Relaxed structures from a DFT study of Be on Al's site at the As core of the 90° Shockley partial in AlAs (F-43m)

They can include metastable forms and reference structures, such as a clean host or a free molecule. Learned potentials proposed many of the starting structures, and made any amorphous part.

The defect in the dipole's cell (Al287As288Be, charge +1), relaxed in r2SCAN:
576
Lattice="19.6482 -19.728 0.0167 22.0094 19.728 -0.0284 0 0 16.0645" pbc="T T T"
As 20.436 -16.857 0.013
Al 22.73 -16.022 0.018
As 15.677 -13.57 0.013
As 22.632 -13.562 0.01
Al 18.001 -12.744 0.012
As 10.988 -10.283 0.023
As 17.978 -10.277 0.006
Al 20.3 -9.456 0.004
Al 29.541 -6.196 0.02
Al 8.619 -6.135 0.016
As 36.278 -3.793 -0.004
As 8.536 -3.666 0.018
As 29.61 -3.738 0.018
Al 3.818 -2.869 0.014
Al 1.106 0.415 0.019
As 35.463 2.824 0.024
Al 23.53 3.713 -0.011
Al 37.785 3.694 -0.008
Al 16.68 3.752 -0.008
As 30.651 6.092 0.043
As 16.741 6.191 0.001
As 23.636 6.171 -0.005
Al 32.983 6.949 0.012
Al 19.048 6.999 -0.005
Al 25.972 6.984 0.004
As 12.156 9.436 -0.013
As 19.065 9.449 0.003
As 26.003 9.451 -0.001
Al 14.459 10.231 0.025
Al 21.369 10.28 -0.006
Al 28.333 10.271 0.012
As 21.326 12.74 -0.009
As 28.308 12.743 -0.005
Al 16.721 13.491 -0.003
Al 23.634 13.564 -0.011
As 23.518 16.023 -0.022
Al 18.883 16.83 -0.021
As 3.452 -0.421 0.082
Al 7.99 0.429 0.064
Al 30.656 3.596 0.144
As 14.431 12.67 0.073
Al 31.919 -2.96 0.244
Al 14.075 0.635 0.16
As 32.389 -0.558 0.843
Al 11.522 0.645 1.526
As 34.739 -0.612 1.755
As 12.255 -3.608 1.868
As 28.993 -0.436 1.94
Al 24.386 0.425 1.929
As 10.962 2.982 1.934
As 16.978 -16.85 2.017
Al 19.288 -16.02 2.022
As 19.174 -13.562 2.017
As 26.064 -13.521 1.993
Al 14.463 -12.788 2.021
Al 21.483 -12.737 2.016
As 14.474 -10.299 2.014
As 21.454 -10.277 2.01
As 28.336 -10.265 1.995
Al 16.809 -9.466 2.015
Al 30.65 -9.508 2.006
Al 9.827 -9.422 2.034
Al 23.759 -9.441 2.009
As 30.644 -7.081 2.011
As 16.859 -6.991 2.015
As 23.798 -6.984 2.004
As 9.84 -6.923 2.022
Al 19.198 -6.172 2.009
Al 26.108 -6.164 2.002
Al 12.189 -6.101 1.956
As 5.041 -3.674 2.028
As 19.336 -3.706 2.009
As 26.222 -3.704 1.994
Al 35.136 -3.035 2.015
Al 14.683 -2.859 1.975
Al 21.68 -2.864 1.997
Al 28.528 -2.864 2.009
As 15.193 -0.43 2.042
As 22.023 -0.413 1.977
Al 17.513 0.421 1.998
Al 39.323 0.426 1.976
As 4.23 2.868 2.004
As 17.755 2.872 1.999
As 24.692 2.876 1.986
Al 34.117 3.534 2.026
Al 20.072 3.707 1.998
Al 27.07 3.672 1.998
Al 6.482 3.764 1.972
Al 13.236 3.827 1.997
As 34.14 6.05 2.004
As 27.141 6.145 2.006
As 13.294 6.249 2.003
As 20.175 6.163 2.003
Al 8.703 7.03 1.957
Al 15.608 7.001 2.012
Al 22.491 6.999 2.003
As 15.613 9.438 2.029
As 29.514 9.436 2.021
As 22.523 9.46 2.004
Al 17.912 10.259 2.012
Al 24.843 10.286 2.006
As 17.87 12.709 2.014
As 24.815 12.753 2
Al 20.16 13.549 2.001
Al 27.137 13.586 2.005
As 20.043 16.006 1.988
Al 22.329 16.848 1.985
As 22.003 19.303 1.994
Al 32.933 -6.291 2.12
Al 7.363 -2.801 2.059
Al 4.659 0.425 2.059
Al 29.493 6.944 2.05
As 7.058 -0.346 2.183
As 31.741 2.633 2.151
As 32.884 -3.866 2.264
Be 31.083 0.39 2.437
As 11.819 -0.422 3.732
Al 11.181 -2.812 3.931
As 38.117 -0.425 3.925
Al 27.755 0.405 3.855
Al 35.724 0.404 3.873
As 20.449 -16.855 4.028
Al 22.745 -16.024 4.033
As 15.675 -13.577 4.023
As 22.631 -13.569 4.024
Al 17.999 -12.75 4.023
Al 24.923 -12.735 4.017
As 10.991 -10.292 4.034
As 17.981 -10.285 4.019
As 24.886 -10.285 4.014
Al 20.302 -9.46 4.017
Al 27.186 -9.479 4.006
Al 13.315 -9.428 4.013
As 20.348 -6.998 4.012
As 27.19 -7.044 4.01
As 13.341 -6.932 3.993
Al 29.504 -6.316 4.016
Al 22.666 -6.161 4.009
Al 15.699 -6.143 4.018
Al 8.683 -6.034 4.035
As 29.501 -3.904 3.991
As 36.282 -3.77 4.042
As 15.803 -3.665 4.022
As 22.797 -3.702 4.002
As 8.711 -3.509 4.04
Al 3.802 -2.875 4.027
Al 18.192 -2.869 4.012
Al 25.12 -2.87 3.993
As 3.479 -0.419 4.034
As 18.548 -0.419 4.043
As 25.43 -0.419 3.961
Al 1.142 0.42 4.008
Al 14.091 0.428 4.04
Al 20.911 0.421 4.005
As 28.213 2.837 4.026
As 35.441 2.849 3.999
As 14.33 2.882 3.973
As 21.199 2.873 4.004
As 7.559 3.01 4.006
Al 16.634 3.706 4.004
Al 23.54 3.707 3.996
Al 37.78 3.686 3.986
Al 9.837 3.82 3.974
As 16.724 6.156 4.016
As 23.646 6.172 4.006
As 9.853 6.252 3.96
Al 32.985 6.937 4.012
Al 12.15 7.038 4.006
Al 19.033 6.98 4.011
Al 25.982 6.994 4.009
As 19.057 9.433 4.015
As 12.149 9.466 4.014
As 26.023 9.468 4.011
Al 14.466 10.221 4.044
Al 21.361 10.271 4.012
Al 28.356 10.306 4.02
As 21.32 12.73 4.008
As 28.361 12.797 4.008
Al 16.722 13.506 4.029
Al 23.627 13.558 4.005
As 23.507 16.017 3.995
Al 18.879 16.852 3.985
Al 30.641 3.577 4.107
As 30.65 6.078 4.074
As 14.448 12.65 4.087
Al 31.701 -2.984 4.256
Al 8.04 0.614 4.286
As 31.202 -0.559 4.658
Al 10.367 0.641 5.378
As 28.926 -0.605 5.751
As 34.813 -0.483 5.928
Al 39.303 0.416 5.938
As 10.974 2.96 5.938
As 16.957 -16.857 6.025
Al 19.276 -16.031 6.033
As 19.165 -13.57 6.033
As 26.063 -13.519 6.041
Al 14.508 -12.741 6.031
Al 21.476 -12.746 6.032
As 14.492 -10.266 6.019
As 21.445 -10.286 6.027
As 28.338 -10.263 6.016
Al 16.825 -9.452 6.024
Al 23.75 -9.454 6.02
Al 30.647 -9.486 6.04
Al 9.829 -9.426 6.04
As 30.642 -7.053 6.046
As 16.87 -6.984 6.015
As 23.78 -7 6.019
As 9.842 -6.927 6.038
Al 19.207 -6.169 6.018
Al 26.091 -6.2 6.018
Al 12.189 -6.096 6.019
As 26.174 -3.75 6.012
As 5.016 -3.705 6.028
As 19.343 -3.707 6.01
As 12.251 -3.598 6.019
Al 28.488 -3.015 5.987
Al 21.687 -2.867 6.01
Al 35.123 -2.942 6.033
Al 7.326 -2.826 6.035
As 22.029 -0.417 6.007
Al 24.367 0.436 5.983
As 4.222 2.873 6.034
As 17.738 2.866 6.015
As 24.676 2.885 6.011
Al 20.065 3.699 6.011
Al 27.038 3.696 6.004
Al 34.268 3.674 6.047
Al 6.483 3.765 6.038
Al 13.248 3.766 5.964
As 34.194 6.145 6.023
As 13.29 6.203 5.999
As 20.171 6.158 6.018
As 27.132 6.162 6.025
Al 8.707 7.027 5.982
Al 15.598 6.988 6.024
Al 22.49 6.989 6.014
As 15.611 9.428 6.049
As 29.511 9.448 6.033
As 22.52 9.451 6.018
Al 17.912 10.245 6.024
Al 24.84 10.273 6.018
As 17.879 12.692 6.025
As 24.805 12.737 6.012
Al 20.162 13.555 6.014
Al 27.125 13.563 6.011
As 20.042 16.016 5.997
Al 22.331 16.855 6.001
As 22.016 19.314 5.979
Al 32.942 -6.279 6.103
Al 14.661 -2.839 6.053
As 6.799 -0.416 6.142
As 15.009 -0.381 6.146
Al 4.504 0.416 6.088
Al 17.405 0.422 6.054
Al 29.481 6.962 6.054
As 32.901 -3.845 6.182
As 31.939 2.816 6.165
Al 32.565 0.418 6.43
As 10.351 -0.395 7.699
Al 10.863 -2.822 7.946
As 25.566 -0.415 7.94
Al 27.966 0.412 7.881
Al 35.961 0.394 7.887
Al 9.869 3.799 7.944
As 20.435 -16.857 8.045
As 15.681 -13.566 8.043
As 22.632 -13.562 8.041
Al 18.005 -12.742 8.043
Al 24.916 -12.695 8.034
As 17.979 -10.275 8.037
As 24.897 -10.248 8.031
Al 20.302 -9.455 8.035
Al 13.324 -9.449 8.031
Al 27.205 -9.443 8.023
As 13.369 -6.97 8.008
As 20.344 -6.99 8.031
As 27.23 -6.993 8.029
Al 15.719 -6.169 8.027
Al 22.665 -6.16 8.028
Al 29.54 -6.204 8.049
Al 8.619 -6.136 8.048
As 36.278 -3.795 8.023
As 15.853 -3.703 8.021
As 22.799 -3.696 8.022
As 29.605 -3.742 8.042
Al 3.818 -2.869 8.046
Al 18.219 -2.882 8.023
Al 25.127 -2.859 8.012
As 18.575 -0.435 8.015
As 38.271 -0.436 7.981
Al 20.906 0.423 8.004
As 35.476 2.828 8.043
As 7.633 2.887 8.021
As 21.194 2.873 8.02
As 28.243 2.856 7.996
As 14.355 3.031 8.015
Al 23.531 3.712 8.018
Al 37.798 3.698 8.02
Al 16.68 3.753 8.025
As 9.854 6.23 7.985
As 16.741 6.192 8.034
As 23.637 6.171 8.027
Al 12.157 7.006 8.008
Al 19.048 7 8.028
Al 25.972 6.984 8.033
Al 32.989 6.953 8.033
As 12.155 9.437 8.019
As 19.064 9.45 8.035
As 26.004 9.451 8.031
Al 21.368 10.28 8.027
Al 28.334 10.269 8.042
As 21.325 12.74 8.024
As 28.308 12.742 8.027
Al 16.722 13.489 8.028
Al 23.634 13.564 8.021
As 23.518 16.023 8.011
Al 18.885 16.829 8.01
Al 22.729 -16.023 8.05
As 10.99 -10.281 8.054
As 8.536 -3.666 8.05
As 3.452 -0.421 8.115
Al 1.106 0.415 8.052
Al 7.989 0.429 8.096
Al 30.642 3.619 8.12
As 30.651 6.105 8.068
Al 14.459 10.233 8.057
As 14.429 12.674 8.101
Al 14.075 0.635 8.192
Al 31.924 -3.016 8.257
As 32.471 -0.609 8.756
Al 11.522 0.646 9.558
As 34.77 -0.617 9.781
As 12.256 -3.608 9.9
As 16.98 -16.849 10.05
As 19.174 -13.562 10.05
As 26.063 -13.521 10.026
Al 21.483 -12.739 10.048
As 14.477 -10.291 10.046
As 21.452 -10.279 10.042
As 28.335 -10.265 10.027
Al 16.813 -9.462 10.047
Al 30.65 -9.509 10.039
Al 23.757 -9.446 10.042
As 30.643 -7.08 10.043
As 16.86 -6.988 10.047
As 23.791 -6.989 10.036
Al 19.199 -6.171 10.04
Al 26.101 -6.178 10.034
Al 12.19 -6.1 9.988
As 19.337 -3.705 10.041
As 26.199 -3.718 10.026
Al 35.147 -3.046 10.048
Al 14.684 -2.859 10.007
Al 21.681 -2.864 10.027
Al 28.509 -2.928 10.043
As 28.849 -0.47 9.964
As 22.023 -0.413 10.007
Al 17.515 0.421 10.03
Al 24.383 0.427 9.954
Al 39.323 0.427 10.01
As 4.229 2.868 10.036
As 17.755 2.872 10.031
As 24.693 2.876 10.018
As 10.962 2.983 9.966
Al 20.073 3.707 10.03
Al 27.068 3.673 10.028
Al 6.482 3.764 10.005
Al 13.236 3.827 10.029
As 27.141 6.144 10.038
As 34.148 6.072 10.036
As 13.294 6.249 10.035
As 20.176 6.163 10.036
Al 8.703 7.03 9.989
Al 15.607 7.002 10.044
Al 22.491 6.999 10.035
As 22.523 9.46 10.037
Al 17.911 10.259 10.044
Al 24.844 10.286 10.038
As 17.869 12.709 10.047
As 24.815 12.752 10.032
Al 20.16 13.549 10.033
Al 27.137 13.585 10.037
As 20.042 16.007 10.021
Al 22.329 16.848 10.018
As 22.002 19.303 10.028
Al 19.291 -16.02 10.055
Al 14.476 -12.777 10.053
Al 9.828 -9.422 10.066
As 9.84 -6.924 10.055
As 5.041 -3.674 10.06
Al 7.363 -2.801 10.091
As 15.195 -0.43 10.074
Al 4.659 0.425 10.092
Al 34.195 3.572 10.054
Al 29.49 6.947 10.081
As 15.612 9.44 10.061
As 29.515 9.436 10.053
Al 32.935 -6.298 10.154
As 7.058 -0.346 10.216
As 31.764 2.776 10.186
As 32.888 -3.867 10.298
Al 31.086 0.402 10.508
As 11.82 -0.422 11.764
Al 27.708 0.413 11.927
Al 35.721 0.408 11.93
Al 24.923 -12.736 12.05
As 24.885 -10.287 12.047
Al 20.302 -9.461 12.05
Al 27.185 -9.484 12.039
Al 13.316 -9.426 12.048
As 20.346 -6.999 12.045
As 27.186 -7.048 12.044
As 13.342 -6.93 12.026
Al 22.663 -6.164 12.043
As 29.492 -3.913 12.037
As 22.79 -3.704 12.036
Al 18.193 -2.869 12.044
Al 25.112 -2.877 12.032
Al 11.181 -2.812 11.963
As 25.4 -0.421 12.002
As 38.111 -0.427 11.958
Al 1.141 0.42 12.042
Al 20.913 0.421 12.038
As 14.33 2.882 12.004
As 21.2 2.873 12.036
As 35.449 2.851 12.045
As 7.558 3.01 12.038
Al 16.634 3.706 12.035
Al 23.54 3.707 12.03
Al 37.791 3.689 12.023
Al 9.837 3.82 12.006
As 16.724 6.156 12.048
As 23.647 6.171 12.039
As 9.853 6.253 11.992
Al 12.15 7.038 12.039
Al 19.033 6.98 12.043
Al 25.982 6.993 12.044
As 19.057 9.433 12.047
As 12.149 9.466 12.046
As 26.023 9.467 12.043
Al 21.361 10.271 12.045
As 21.32 12.73 12.041
As 28.361 12.796 12.04
Al 23.627 13.557 12.038
As 23.507 16.017 12.027
Al 18.879 16.85 12.02
As 20.448 -16.856 12.062
Al 22.745 -16.025 12.066
As 15.676 -13.576 12.057
As 22.63 -13.57 12.057
Al 18.001 -12.749 12.056
As 10.991 -10.289 12.068
As 17.98 -10.284 12.051
Al 29.502 -6.329 12.053
Al 15.7 -6.142 12.05
Al 8.684 -6.034 12.067
As 36.282 -3.77 12.081
As 15.804 -3.665 12.054
As 8.711 -3.51 12.072
Al 3.802 -2.876 12.06
As 3.479 -0.419 12.067
As 18.549 -0.419 12.075
Al 14.092 0.428 12.072
As 28.213 2.837 12.062
As 30.647 6.097 12.115
Al 32.99 6.942 12.054
Al 14.465 10.221 12.078
Al 28.356 10.304 12.054
As 14.446 12.652 12.124
Al 16.722 13.504 12.063
Al 30.63 3.611 12.193
Al 31.704 -3.036 12.307
Al 8.041 0.614 12.318
As 31.19 -0.62 12.844
Al 10.368 0.641 13.41
As 28.876 -0.614 13.812
As 28.338 -10.264 14.05
As 16.869 -6.985 14.048
As 19.342 -3.707 14.044
Al 28.474 -3.033 14.04
Al 21.685 -2.867 14.046
As 34.789 -0.485 13.972
As 22.025 -0.418 14.045
Al 24.359 0.437 14.034
Al 39.297 0.415 13.976
As 17.738 2.866 14.047
As 24.676 2.885 14.046
As 10.974 2.96 13.97
Al 20.065 3.699 14.044
Al 13.248 3.766 13.996
As 13.29 6.202 14.031
As 20.171 6.157 14.05
Al 8.707 7.026 14.015
Al 22.49 6.989 14.047
As 24.805 12.737 14.044
Al 20.162 13.555 14.047
Al 27.125 13.563 14.044
As 20.042 16.016 14.031
Al 22.33 16.855 14.033
As 22.012 19.314 14.012
As 16.957 -16.858 14.063
Al 19.275 -16.032 14.067
As 19.164 -13.571 14.067
As 26.063 -13.519 14.073
Al 14.507 -12.742 14.067
Al 21.475 -12.748 14.065
As 14.492 -10.267 14.052
As 21.444 -10.288 14.06
Al 16.824 -9.453 14.057
Al 23.749 -9.457 14.053
Al 30.647 -9.487 14.074
Al 9.829 -9.426 14.077
As 30.641 -7.055 14.083
As 23.776 -7.004 14.053
As 9.842 -6.926 14.071
Al 32.941 -6.281 14.145
Al 19.206 -6.169 14.051
Al 26.086 -6.206 14.054
Al 12.189 -6.096 14.053
As 26.161 -3.758 14.05
As 5.016 -3.706 14.06
As 12.251 -3.598 14.052
Al 35.121 -2.942 14.073
Al 7.327 -2.826 14.067
Al 14.662 -2.839 14.085
Al 4.506 0.416 14.12
Al 17.406 0.421 14.086
As 4.223 2.873 14.067
Al 27.039 3.694 14.055
Al 34.265 3.674 14.093
Al 6.483 3.765 14.07
As 34.192 6.145 14.062
As 27.132 6.161 14.058
Al 15.598 6.987 14.056
Al 29.48 6.964 14.104
As 15.611 9.427 14.082
As 29.511 9.449 14.069
As 22.52 9.45 14.05
Al 17.912 10.245 14.057
Al 24.84 10.273 14.05
As 17.879 12.692 14.059
As 32.901 -3.846 14.243
As 6.8 -0.416 14.174
As 15.01 -0.381 14.178
As 31.936 2.816 14.217
Al 32.57 0.428 14.589
As 10.352 -0.395 15.73
Al 35.943 0.389 15.935
As 13.368 -6.971 16.041
Al 10.863 -2.822 15.978
As 18.573 -0.435 16.049
As 25.569 -0.417 15.981
As 38.26 -0.436 16.015
Al 20.903 0.423 16.041
Al 27.976 0.406 15.986
As 28.246 2.854 16.035
As 14.355 3.03 16.047
Al 9.869 3.798 15.976
As 9.854 6.23 16.017
Al 12.157 7.005 16.041
Al 24.916 -12.694 16.067
As 24.898 -10.248 16.064
Al 13.322 -9.451 16.066
Al 27.205 -9.442 16.057
As 20.344 -6.991 16.064
As 27.232 -6.992 16.063
Al 15.718 -6.169 16.061
Al 22.664 -6.16 16.063
As 15.852 -3.704 16.054
As 22.798 -3.696 16.057
Al 18.217 -2.883 16.057
Al 25.126 -2.859 16.056
As 7.634 2.887 16.053
As 21.193 2.873 16.053
